Simulation summary

GaIn3N4 (P3m1, No. 156), carbon atom occupying a nitrogen lattice site (site 2 of 4), dopant: C, 25% by PBE (remark: doubtful) → total magnetic moment per cell 0.250 μB, maximum atom-resolved spin moment 0.159 μB
CuEuAs (P6_3/mmc, No. 194), neutral copper antisite on the arsenic site, 24 atoms per supercell by r2SCAN → total magnetic moment per cell 56.57 μB, maximum atom-resolved spin moment 6.497 μB
GeSiO4 (Cc, No. 9), aluminum atom occupying a silicon lattice site, dopant: Al, 25% by LDA → total magnetic moment per cell 1 μB, maximum atom-resolved spin moment 0.126 μB
SnSSe (P2_1/m, No. 11), phosphorus atom occupying a selenium lattice site, 1 out of 8 by PBE+D3 → total magnetic moment per cell 1 μB, maximum atom-resolved spin moment 0.562 μB
CoLi6Cl8 (I4/mmm, No. 139), zinc atom occupying a lithium lattice site, 1 out of 12 by PBEsol → total magnetic moment per cell 5 μB, maximum atom-resolved spin moment 2.187 μB
body-centered tetragonal lithium nitridoborate, silicon atom occupying a nitrogen lattice site, 1 out of 8 by PBEsol (remark: doubtful) → total magnetic moment per cell 0.500 μB, maximum atom-resolved spin moment 0.099 μB
Zn5S3Se2 (R3m, No. 160), gallium atom occupying a zinc lattice site (site 4 of 5), dopant: Ga, 6.67% by PBEsol (remark: doubtful: the moment doesn't fit the electron count, so bands are partly filled on this k-mesh) → total magnetic moment per cell 0.875 μB, maximum atom-resolved spin moment 0.212 μB
HfZrGe2O8 (I-4m2), Sb substituting for Ge (site 1 of 2), 1 in 6 by PBEsol (remark: doubtful) → total magnetic moment per cell 0.110 μB, maximum atom-resolved spin moment 0.021 μB
TiSiC2 (P3m1, No. 156), arsenic atom occupying a carbon lattice site (next to 1 Si and 3 Ti), 1 in every 16, with -1.5% equibiaxial strain parallel to (0001) in the ordered crystal's frame by revTPSS (remark: doubtful: the moment doesn't fit the electron count, so bands are partly filled on this k-mesh) → total magnetic moment per cell 0.757 μB, maximum atom-resolved spin moment 0.094 μB
IGZO (R3m, No. 160), mercury atom occupying a gallium lattice site, 1 out of 4 by PBE → total magnetic moment per cell 0.969 μB, maximum atom-resolved spin moment 0.259 μB
TiZr2HfO8 (Fmm2, No. 42), nitrogen atom occupying an oxygen lattice site (4-fold site), 1 out of 16 by PBE → total magnetic moment per cell 1 μB, maximum atom-resolved spin moment 0.549 μB
AlNbO4 (Cmmm), As substituting for O (next to 1 Al and 2 Nb), 1 in 16 by PBE → total magnetic moment per cell 1 μB, maximum atom-resolved spin moment 0.297 μB